DFT results

a free-standing rutile (P42/mnm) SnO₂(110) slab with 6 cation layers (2×1 cell, bare, doped with 1 Ge for Sn per 43 Å² cell, dopants in the second cation layer) was studied in PBEsol on r²SCAN+rVV10 geometries (remark: the same calculation in r2SCAN+rVV10 missed its lab check), where its Ge segregation energy relative to the film centre, negative when favourable equals -0.064 eV per Ge.